At the r2SCAN+rVV10 level, the reaction B-C + NH3 → B-NH2 + H-C of one molecule with one B-C bond in amorphous SiBCN with 8% H (modelled as Si28B24N54C8H10) (at one 1.72 Å bond picked for a low transition state, with the attacked B bonded to 1 N and 2 C, and the leaving C to 4 B at angles of 87°, 109° and 119° to the bond, with the molecule beside it, before it reacts) (remark: the glass is a bond-switching model) shows a Bader charge on the attacked B atom of 1.93 e, a net Bader charge on the departing C of -2.40 e, a q_Bader(N of the molecule) of -1.44 e and a partial charge (Bader) on the transferred H of 0.51 e.
At the r2SCAN+rVV10 level, the reaction B-O + H2O → B-OH + H-O of one molecule with one B-O bond in BPSG with an atomic ratio B:P:Si = 3:2:14 (modeled as Si28B6P4O75) (at one 1.37 Å bond picked as typical, with the attacked B bonded to 3 O, and the leaving O to 1 B and 1 Si at an angle of 138° to the bond, before the molecule comes) (remark: the glass is a bond-switching model) shows a Bader charge on the attacked B atom of 2.44 e and a net Bader charge on the departing O of -1.64 e.
At the r2SCAN+rVV10 level, the reaction B-O + H2O → B-OH + H-O of one molecule with one B-O bond in B-doped silica glass with B/Si = 4/15 (simulated as Si30B8O72) (at one 1.36 Å bond picked as typical, with the attacked B bonded to 3 O, and the leaving O to 1 B and 1 Si at an angle of 150° to the bond, before the molecule comes) (remark: the glass is a bond-switching model) shows a Bader charge on the attacked B atom of 2.43 e and a net Bader charge on the departing O of -1.63 e.